DFT results

In in Cmce by revPBE → density of states within about 0.4 eV of the Fermi level 0.345 states/eV per atom